DFT results

We ran a learned potential, on a structure that the potential relaxed and DFT didn't on Bi1 Li1 Sr1 (space group P6₃/mmc) and found that its volume after relaxation with a machine-learning interatomic potential instead of DFT is 28.56 Å3/atom, its MLFF formation energy E_form of the MLFF-optimised structure without DFT re-optimisation is -0.956 eV atom⁻¹ and its ML-potential decomposition energy (negative if stable, structure relaxed by the potential and not by DFT) is 12 meV atom⁻¹.

We ran a learned potential, on a structure that the potential relaxed and DFT didn't on CsSbOS (space group P21) and found that its volume after relaxation with a machine-learning interatomic potential instead of DFT is 29.28 Å3/atom, its MLFF formation energy E_form of the MLFF-optimised structure without DFT re-optimisation is -1.258 eV atom⁻¹ and its ML-potential decomposition energy (negative if stable, structure relaxed by the potential and not by DFT) is 73 meV atom⁻¹.